First-principles data

With rev-vdW-DF2, we obtain for cyclo[C(CH3)(SiH2)CHCHCHCH] adsorbate on Si-terminated ZrSi2(021), Miller indices for c < a < b a C–Si bond length in the adsorbate of 1.93 angstrom and a longest silicon-hydrogen bond length in the adsorbate of 1.56 angstrom.